Calculated properties

compound & system & functional & remark & reaction threshold energy from thermochemistry at 0 K [eV] \\
\hline
gas-phase ion-pair formation e⁻ + Te(tBu) → Te⁻ + tBu⁺ + e⁻ & - & r2SCAN-D4//ωB97X-D3(BJ) & not checked against measurements & 6.65 \\
ion-pair production in the gas phase (e + CoO2 → CoO⁺ + O⁻ + e) & - & PBE0-D3(BJ)//ωB97X-D3(BJ) & not checked against measurements; a ground state's spin is unsure & 10.72 \\
gas-phase reaction e + SO2Cl2 → SO2Cl + Cl⁺ + 2e & - & PBE0-D3(BJ)//ωB97X-D3(BJ) & not checked against measurements & 15.52 \\
gas-phase dissociative ionization e⁻ + MeCpH → C6H7 (SMILES [CH2]C1=CC=CC1) + H⁺ + 2 e⁻ & parent molecule: 1-methylcyclopentadiene & B2GP-PLYP-D3(BJ)//ωB97X-D3(BJ) & this method's mean absolute error is over its lab check's limit; spin-contaminated & 17.06 \\
the gas-phase ion-pair formation e⁻ + disilazane → NSi2H6⁺ (rearranged) + H⁻ + e⁻ & - & PBE0-D3(BJ)//ωB97X-D3(BJ) & not checked against measurements & 9.79 \\
gas-phase electron–WClBr4 collision process yielding the WBr4⁺ fragment ion, a neutral Cl atom and 2 free electrons & - & PBE0-D3(BJ)//ωB97X-D3(BJ) & not checked against measurements & 10.49 \\
the gas-phase dissociative electron attachment e⁻ + ZnMe(OCH2CF3) → ZnMe + OCH2CF3⁻ & - & r2SCAN-D4//ωB97X-D3(BJ) & not checked against measurements & 1.46 \\
dissociative electron capture by gaseous GeF3 to give GeF2⁻ and atomic fluorine & - & CCSD(T)//ωB97X-D3(BJ) & not checked against measurements & 2.16 \\
the gas-phase dissociative ionization e⁻ + CH2=CF → CH2C⁺ + F + 2 e⁻ & parent molecule: 1-fluorovinyl radical & PBE0-D3(BJ)//ωB97X-D3(BJ) & not checked against measurements & 15.33 \\
gas-phase dissociative ionization e⁻ + C6H5I → C6H4I⁺ (SMILES Ic1[c]cccc1) + H + 2 e⁻ & parent molecule: iodobenzene & r2SCAN-D4//ωB97X-D3(BJ) & - & 12.95 \\
gas-phase dissociative ionization e⁻ + ZnMePh → ZnPh⁺ + CH3 + 2 e⁻ & - & r2SCAN-D4//ωB97X-D3(BJ) & not checked against measurements & 10.11 \\
gas-phase ion-pair formation e⁻ + Sn(OtBu)2 → Sn(OtBu)⁺ + OtBu⁻ + e⁻ & - & r2SCAN-D4//ωB97X-D3(BJ) & not checked against measurements & 7.99 \\
dissociative electron capture by gaseous RhI3 to give RhI2⁻ and atomic iodine & - & B2GP-PLYP-D3(BJ)//ωB97X-D3(BJ) & not checked against measurements; includes a large, rough spin-orbit shift; a ground state's spin is unsure & -1.42 \\
gas-phase ion-pair formation e⁻ + BH(OiPr) → B(OiPr)⁺ + H⁻ + e⁻ & - & CCSD(T)//ωB97X-D3(BJ) & not checked against measurements & 10.21 \\
dissociative electron capture by gaseous WCl4Br to give WCl4⁻ and atomic bromine & - & PBE0-D3(BJ)//ωB97X-D3(BJ) & not checked against measurements & 0.05 \\
gas-phase dissociative ionization e⁻ + 1-C6H12 → CH2CHCH2CH2⁺ (rearranged) + C2H5 + 2 e⁻ & parent molecule: 1-hexene & r2SCAN-D4//ωB97X-D3(BJ) & - & 10.00 \\